Q: What does DFT-LDA give for an NbOI2-type monolayer of NbOCl2 (at +2% biaxial strain, in a form with the cell's two metals shifted opposite ways, on the polar form's lattice) (remark: not checked against measurements)?
A: The ΔE relative to the polar phase is 8.76 meV per 8-atom cell.